DFT results

According to DFT-LDA, neutral Zr on the Ti site in trigonal S6TiZr2 [#164] (vs. pure elements, 36 atoms/cell) (remark: doubtful: it includes the strain energy of another functional's geometry) has a formation energy E_f of -1.15 eV. According to PET-MAD-S 1.6 (machine-learned potential), neutral Ta on the vanadium site in tetragonal TaVW4 [#123] (vs. pure elements, 24 atoms/cell) has a formation energy E_f of 0.25 eV. According to TM, a neutral Ti vacancy in TiCu5 [F-43m] (24-atom cell, Cu-rich) (remark: doubtful: it includes the strain energy of another functional's geometry) has a formation energy E_f of 2.85 eV. At the r²SCAN+rVV10 level, the neutral Sc self-interstitial in tetragonal CMn2Sc2Si2 [#139] (vs. pure elements, 35 atoms/cell) (remark: doubtful: it includes the strain energy of another functional's geometry) shows a formation energy E_f of 3.14 eV. At the r²SCAN+D3(BJ) level, a neutral W monovacancy (site 1 of 2) in orthorhombic O8TiVW2 [#44] (vs. pure elements, 36 atoms/cell) (remark: doubtful: it includes the strain energy of another functional's geometry) shows a formation energy E_f of 0.15 eV. At the PET-OMat-S (machine-learned potential) level, a neutral Rh monovacancy in cubic perovskite BRh3Sc (vs. pure elements, 35 atoms/cell) shows a formation energy E_f of 1.40 eV. According to r2SCAN meta-GGA, neutral Al on the Ca site (18-fold site) in monoclinic Al3Ca2Si4 [#4] (vs. pure elements, 36 atoms/cell) has a formation energy E_f of 2.16 eV. At the DFT (PBEsol) level, a neutral O vacancy (site 1 of 2) in RuAgBi2O6 [R3] (30-atom cell, from the pure elements) (remark: doubtful) shows a formation energy E_f of 2.86 eV.